Computed values

Crystal, Functional, Remark, Base-10 logarithm of the forward reaction rate constant in s⁻¹ at 200 °C, Base-10 logarithm of the forward reaction rate constant in s⁻¹ at 300 °C, Base-10 logarithm of the forward reaction rate constant in s⁻¹ at 400 °C, log10 of the reverse reaction rate per site in s⁻¹ at unit coverages and 300 °C, log10 of the probability of reaction per surface impingement from the gas at 300 °C
the reaction AlCl3* → AlCl2* + Cl* on Mo(110), harmonic transition-state theory on RPBE//rev-vdW-DF2, "it probably has a faster way to split; no saddle, as the path falls straight to the products; further bonds break past the saddle", 5.7, 6.8, 7.5, 4.6, 0.0